Simulation summary

Task: estimate the DFT (r2SCAN) result for hexagonal NaLaGa<sub>4</sub> in P-6m2.
Answer: real part of the relative permittivity at 633 nm 5.1 and imaginary dielectric function ε<sub>2</sub>(633 nm) 40

Task: estimate the DFT (r2SCAN) result for Sr2Pt3CuGe4 in P-4m2.
Answer: real part of the relative permittivity at 633 nm -9.6 and imaginary dielectric function ε<sub>2</sub>(633 nm) 14

Q: What does DFT (r2SCAN) give for tetragonal MoCoGa in I4mm?
A: The real part of the relative permittivity at 633 nm is 5.1 and the imaginary dielectric function ε<sub>2</sub>(633 nm) is 31.

Task: estimate the DFT (r2SCAN) result for tetragonal LiSi in I4<sub>1</sub>/a.
Answer: real part of the relative permittivity at 633 nm 20 and imaginary dielectric function ε<sub>2</sub>(633 nm) 23